Computed values

crystal, symmetry, case, method, remark, minimum P-Pt distance [Å], P offset from the closest perfect-lattice Pt position (a vacancy) [Å]
Pt (platinum), Fm-3m, "P bound to a monovacancy, nearest neighbors of P: 8 Pt", DFT (r2SCAN), "run without spin, though r2SCAN would give the crystal moments", 2.38, 0.65